DFT results

Ti7TaC8 (Fm-3m), (111) surface, ending in half a plane of Ti over 4 C by r²SCAN => surface energy averaged over both terminations 4.48 J/m2, mean tensile surface stress averaged over in-plane directions -1.5 N/m
B2 RuSc (100) surface (No. 221), terminated by Ru over Sc by r²SCAN => E_vac − EF 4.4 eV